According to r2SCAN, Sr$_3$ZnAl$_3$Ge$_2$ (P$\bar{6}$2m, No. 189) has an interband ε2 (0.5 eV) of 17, an interband ε2 (0.75 eV) of 14, an interband ε2 (1 eV) of 37, an interband ε2 (1.25 eV) of 42, an interband ε2 (1.5 eV) of 32 and an interband ε2 (2 eV) of 23. At the r2SCAN level, La$_3$NiPt$_2$ZnSn$_2$ (Amm2, No. 38) shows an interband ε2 (3 eV) of 13 and an interband ε2 (5 eV) of 8.0. At the r2SCAN+rVV10 level, Ba$_2$Pd$_4$SnBi$_3$ (P$\bar{4}$m2, No. 115) shows an interband ε2 (0.5 eV) of 70, an interband ε2 (0.75 eV) of 35, an interband ε2 (1 eV) of 24, an interband ε2 (1.25 eV) of 20, an interband ε2 (1.5 eV) of 14 and an interband ε2 (2 eV) of 7.0. At the r2SCAN level, titanium copper tin carbide (Ti4CuSnC2) (P-6m2) shows an interband ε2 (0.5 eV) of 43, an interband ε2 (0.75 eV) of 42, an interband ε2 (1 eV) of 41, an interband ε2 (1.25 eV) of 27, an interband ε2 (1.5 eV) of 17 and an interband ε2 (2 eV) of 20.